Computed values

CaZnGa₃ intermetallic (I4mm, #107); DFT-r2SCAN; modulus of rigidity 41.4 GPa; Young's modulus of elasticity 102 GPa; Poisson's ratio 0.23; density 5.47 g/cm^3; hydrostatic bulk modulus 63.4 GPa; universal anisotropy index A^U 0.11
sodium calcium cerium selenide (Na₂CaCeSe₄) (P2/m, #10); r2SCAN+rVV10; modulus of rigidity 23.5 GPa; Young's modulus of elasticity 58.7 GPa; Poisson's ratio 0.25; density 4.34 g/cm^3; hydrostatic bulk modulus 38.1 GPa; universal anisotropy index A^U 0.42
Y5GeP4 (I4/m); DFT-r2SCAN; modulus of rigidity 49.8 GPa; Young's modulus of elasticity 125 GPa; Poisson's ratio 0.25; density 4.56 g/cm^3; hydrostatic bulk modulus 84.8 GPa; universal anisotropy index A^U 0.80
CaSc₃Rh₄ intermetallic (R3̄m, #166); DFT-r2SCAN; modulus of rigidity 53.0 GPa; Young's modulus of elasticity 139 GPa; Poisson's ratio 0.31; density 7.10 g/cm^3; hydrostatic bulk modulus 125 GPa; universal anisotropy index A^U 0.12
L12 Cu₃Ag (Pm3̄m, #221); DFT-r2SCAN; modulus of rigidity 43.8 GPa; Young's modulus of elasticity 119 GPa; Poisson's ratio 0.36; density 9.58 g/cm^3; hydrostatic bulk modulus 142 GPa; universal anisotropy index A^U 1.7
calcium gold germanide (CaAu₃Ge) (P4/nmm, #129); DFT-r2SCAN; modulus of rigidity 20.9 GPa; Young's modulus of elasticity 57.9 GPa; Poisson's ratio 0.39; density 11.1 g/cm^3; hydrostatic bulk modulus 80.7 GPa; universal anisotropy index A^U 0.94
strontium palladium silicide (SrPd₆Si₄) (P6̄m2, #187); DFT-r2SCAN; modulus of rigidity 47.6 GPa; Young's modulus of elasticity 129 GPa; Poisson's ratio 0.36; density 8.05 g/cm^3; hydrostatic bulk modulus 153 GPa; universal anisotropy index A^U 0.15
C2H4N4S (P21/c); r2SCAN+rVV10; modulus of rigidity 7.6 GPa; Young's modulus of elasticity 20.0 GPa; Poisson's ratio 0.32; density 1.79 g/cm^3; hydrostatic bulk modulus 16.7 GPa; universal anisotropy index A^U 7.7